formula; space group; functional; result
intermetallic Zr2Fe2Ni5; C2/m; DFT-r2SCAN; "plasma frequency 3.01 eV; rms Fermi velocity 2.91 ×10⁵ m/s; resistivity times mean free path 17.8 ×10⁻¹⁶ Ω m²; lowest plasma frequency 2.40 eV; highest plasma frequency 3.28 eV; resistivity times mean free path along best axis 15.6 ×10⁻¹⁶ Ω m²"
C12H8Br2N4Ni; P-1; r2SCAN+rVV10; "electrons per atom (filled shells, Ni 3d) 8.4; band centre from the valence band top (filled shells, Ni 3d) -1.97 eV; electrons per atom (filled shells, C 2p) 2.6; band centre from the valence band top (filled shells, C 2p) -5.74 eV; electrons per atom (filled shells, N 2p) 3.4; band centre from the valence band top (filled shells, N 2p) -4.40 eV"
V2MoB6; P6/mmm; DFT-r2SCAN; "states at the Fermi level per eV per atom of its element (V 3d) 0.98; states at the Fermi level per eV per atom of its element (Mo 4d) 0.67; states at the Fermi level per eV per atom of its element (B 2p) 0.088"
Ta3C2; R-3m; DFT-r2SCAN; bulk modulus 292 GPa
intermetallic PaPd6Tl; P4/mmm; DFT-r2SCAN; energy of formation -0.61 eV per atom
barium lanthanum fluoride (Ba2LaF8); Immm; DFT-r2SCAN; "mean Bader basin volume (Ba) 22.0 Å³; mean Bader basin volume (La) 17.6 Å³; mean Bader basin volume (F) 13.4 Å³"
Lu2Cu2O2SeS; P4mm; DFT-r2SCAN; calculated least direct gap 1.66 eV
holmium cobalt silicide (HoCo2Si2); I4/mmm; DFT-r2SCAN; "states at the Fermi level per eV per atom of its element (Ho 5d) 0.44; states at the Fermi level per eV per atom of its element (Co 3d) 0.56; states at the Fermi level per eV per atom of its element (Si 3p) 0.17"